DFT results

| Compound | Space group | Case | Method | Remark | Result |
|---|---|---|---|---|---|
| Cu2CdGeTeS3 | Cm | Al on Ge's site, in the growth that favours it most | r²SCAN with HSE06 band edges | - | formation energy with Fermi level at valence band top (charge 0) 1.16 eV; formation energy with Fermi level at valence band top (charge -1) 1.21 eV |
| (101)-oriented tetragonal ZrO$_{2}$ surface | - | outermost layer O, subsurface O and 2 Zr | r²SCAN | - | calculated gap at face 4.39 eV |
| GaCdCuS$_{3}$ | No. 8 | - | r²SCAN | - | volume 20.7 Å³ per atom |
| Ba3SrS4 | P4/mmm | (111) surface, ending in half a plane of BaS over BaS and SrS | r²SCAN+rVV10 | - | filled surface states above valence top 0.34 eV; tensile surface stress averaged over directions 0.5 N/m |
| Sr2ZnWO6 | I4/m | (101) surface, ending in half a plane of Zn over O | r²SCAN | - | filled surface states above valence top 0.13 eV; tensile surface stress averaged over directions -1.2 N/m |
| BaLa2NiO5 | Immm | (010) surface, ending in 2 O over BaLa2NiO | r²SCAN+U | - | tensile surface stress averaged over directions 0.9 N/m |
| MoTmO$_{4}$F | No. 12 | Va$_{O}$, crystallographic position 8j, x/a = 0.21, y/b = 0.31, z/c = 0.16 | r²SCAN with HSE06 band edges | further charges may be stable | emission width at 300 K (hole capture at charge +1) 0.81 eV |
| (110)-oriented Ca$_{2}$SbF surface | No. 64 | outermost layer Sb, subsurface Ca | r²SCAN+rVV10 | - | surface energy 0.83 J/m² |
| NiTeSe$_{2}$ | No. 4 | - | r²SCAN+rVV10 | - | layer electron affinity 4.01 eV; layer thickness between outermost nuclei 2.59 Å; layer spacing in the crystal 4.22 Å; shortest contact between layers 3.29 Å |
| (20$\bar{1}$)-oriented CoAgTe$_{4}$ surface | No. 12 | outermost layer Te, subsurface Co | r²SCAN+rVV10 | - | work function 5.12 eV |
| gamma-Al$_{12}$Mg$_{17}$ | - | dilute Sb dopant | r²SCAN | it replaces Al | heat of solution at saturation 1.41 eV; change of volume 11.3 Å³ per solute atom |
| C$_{16}$H$_{10}$CdN$_{6}$S$_{2}$ | No. 2 | - | r²SCAN+rVV10 | - | layer thickness between outermost nuclei 6.84 Å; layer spacing in the crystal 5.66 Å; shortest contact between layers 2.23 Å |
| RuSeS | P213 | (100) surface, ending in SeS over Ru, from the bulk band edges | HSE06 | - | ionization potential 5.86 eV |
| double perovskite WMgBa$_{2}$O$_{6}$ | No. 225 | Mg$_{Ba}$, under the most favorable growth conditions for the defect | r²SCAN with HSE06 band edges | - | formation energy with Fermi level at valence band top (charge +2) 1.19 eV; formation energy with Fermi level at valence band top (charge +1) 1.30 eV; formation energy with Fermi level at valence band top (charge 0) 1.96 eV; formation energy with Fermi level at valence band top (charge -1) 6.49 eV |
| calcium ferrite-type Al$_{2}$MgO$_{4}$ | No. 62 | Va$_{Mg}$ | r²SCAN with HSE06 band edges | further charges may be stable | transition level above valence band (+2/0) 0.85 eV; transition level below conduction band (+2/0) 6.29 eV; transition level above valence band (-1/-2) 1.79 eV; transition level below conduction band (-1/-2) 5.34 eV |
| (100)-oriented AlHf$_{2}$ surface | No. 140 | outermost layer a half layer of Al, subsurface Hf | r²SCAN | - | outer atoms move out from slab middle (Al) 0.06 Å |